Simulation summary

- Ba3NF3 (space group P2_1/m, #11), hydrogen at an interstitial site (H_i): HSE06 hybrid DFT transition level above valence band (+1/-1) 1.82 eV, transition level below conduction band (+1/-1) 0.46 eV